Calculated properties

| formula | symmetry | case | theory | remark | result |
|---|---|---|---|---|---|
| Fe3Co2Cu7 | P-4m2, #115 | - | MACE-MPA-0 (machine-learned potential) | - | average volume per atom 11.9 A^3/atom |
| Ti3NbO8 | P2/m, #10 | - | PBE | - | average volume per atom 11.0 A^3/atom |
| Ni2InSb | Fm-3m, #225 | at 6 GPa | PBEsol | - | unit-cell parameter a 6.212 angstrom; theoretical density 9.807 g/cm^3; mean nearest-neighbor separation 2.690 angstrom; minimum first-shell distance around In 2.690 angstrom; first-shell In bond distance (max.) 2.690 angstrom; volume change -4.244 % |
| Ge2CO6 | C222, #21 | - | MACE-MPA-0+D3(BJ) (machine-learned potential) | without LO-TO splitting | ω_max(Γ) 1081 cm⁻¹ |
| Pb2SeCTe5 | P3m1 | - | optB88-vdW | - | average volume per atom 31.0 A^3/atom |
| GaAl2 | P-3m1, #164 | +2.4% biaxial strain in the (0001) plane | r²SCAN | doubtful: the k-mesh, or the interpolation on it, may be too coarse | mean biaxial stress (tension positive) 2.385 GPa |
| CdZn4Se5 | I-4m2, #119 | - | PBE+D3 | - | me* 0.09 m_e |
| SmPd2Ga2 | I4/mmm | - | PBE | - | density of states within about 0.2 eV of the Fermi energy 1.990 states/eV per atom; spin polarization near the Fermi level 68.23 %; largest local spin magnetic moment μ_spin 5.449 μ_B |
| RbLiTa2O6 | R32 | at 20 GPa | PBE0@PBE | - | theoretical min. direct gap 5.119 eV |
| Si3GeO8 | Pmmm | +1.5% uniaxial strain along [100], other dimensions held | LDA | - | me* 0.48 m_e |
| Li2TiWO6 | P4/mmm, #123 | - | r²SCAN | - | theoretical density 5.003 g/cm^3; mean nearest-neighbor separation 1.982 angstrom; unit-cell parameter a 3.834 angstrom; c-axis length 7.712 angstrom; ⟨dNN⟩ (Li site, 4-fold coordination) 2.295 angstrom |
| corundum V2O3 | R-3c, #167 | +1.5% biaxial strain in the (0001) plane, other dimensions held | PBEsol | doubtful | density of states within about 0.2 eV of the Fermi energy 0.324 states/eV per atom; spin polarization near the Fermi level 39.58 % |